ordered AgAlS₀.₅Te₀.₅Se (C2)
functional: r²SCAN
shortest Ag nearest-neighbour distance: 2.547 angstrom
maximum distance from Ag to its first-shell neighbors: 2.786 angstrom